r2SCAN+rVV10 predicts that the reaction [CHO2]* + MoCl5 → Cl* + [CHO2]MoCl4 at a full inhibitor layer of HCOOH (bound by HCOOH + NH2* → CHO2* + NH3; 4.3 per nm²) on amorphous Si3N4 with 4.3 NH2 and 4.3 NH per nm² (1.16 nm² cell) (remark: one patch of a glass that a learned potential made; the slab has a lower form) has a QTAIM charge of the reacting Si atom at the transition state of 3.09 e, a QTAIM charge of the reacting O atom at the transition state of -1.25 e, a QTAIM charge of the reacting Mo atom at the transition state of 2.16 e and a QTAIM charge of the reacting Cl atom at the transition state of -0.57 e. r2SCAN+rVV10 predicts that the reaction OH* + CF3COOH → O2CCF3* + H2O (surface group's replacement) on α-cristobalite SiO2(101) surface with a single-silanol density of 4.9 nm⁻² (surface supercell of 1.63 nm²) (remark: the saddle covers only a later part of the step) has a qB(reacting Si, TS) of 3.36 e and a qB(reacting H, TS) of 0.63 e. r2SCAN+rVV10 predicts that the reaction C3H9Si* + H2 → C3H10Si + H* at a full inhibitor layer of chlorotrimethylsilane (bound by SiMe3Cl → SiC3H9* + Cl*; 2.0 per nm²) on pristine Mo(110) (supercell area of 1.54 nm²) (remark: the saddle covers only an earlier part of the step) has a QTAIM charge of the reacting Si atom at the transition state of 1.81 e. r2SCAN+rVV10 gives the reaction Al(CH3)3(g) + H* → Al(CH3)2* + CH4(g) (exchange with a surface group; the two bonds swap partners) at a surface Si atom at a step's edge on H-saturated 4H-SiC(000-1) with single-bilayer steps (surface supercell of 2.62 nm²) a qB(reacting Si, TS) of 2.04 e, a qB(reacting H, TS) of -0.26 e, a qB(reacting Al, TS) of 2.33 e and a qB(reacting C, TS) of -0.47 e. r2SCAN+rVV10 gives the reaction MoO2Br2 → MoO2* + Br* + Br* (in which further bonds part too) on bare TiSi2(001) in the C54 phase (supercell area of 1.57 nm²) (remark: its electronic state is in doubt; other bonds change too; the slab has a lower form) a QTAIM charge of the reacting Si atom at the transition state of -0.37 e, a QTAIM charge of the reacting Mo atom at the transition state of 1.17 e and a QTAIM charge of the reacting Br atom at the transition state of -0.59 e. r2SCAN+rVV10 predicts that the reaction O-[C3H9Si]* + MoO2Cl2 → O-MoOCl2(O[C3H9Si])* at a full inhibitor layer of (dimethylamino)trimethylsilane (bound by SiMe3(NMe2) + H* → SiC3H9* + C2H7N; 3.4 per nm²) on amorphous TiO2 with 4.1 OH per nm² (1.46 nm² cell) (remark: one patch of a glass that a learned potential made) has a QTAIM charge of the reacting Si atom at the transition state of 3.00 e and a QTAIM charge of the reacting Mo atom at the transition state of 2.56 e. r2SCAN+rVV10 predicts that the reaction O-[C3H9Si]* + MoO2Cl2 → O-MoOCl2(O[C3H9Si])* at a full inhibitor layer of (dimethylamino)trimethylsilane (bound by SiMe3(NMe2) + H* → SiC3H9* + C2H7N; 2.5 per nm²) on a-Si2N2O (NH2: 1.7 nm⁻², OH: 3.4 nm⁻², NH: 3.4 nm⁻²) (supercell area of 1.18 nm²) (remark: one patch of a glass that a learned potential made; the slab has a lower form) has a QTAIM charge of the reacting Si atom at the transition state of 3.00 e and a QTAIM charge of the reacting Mo atom at the transition state of 2.55 e.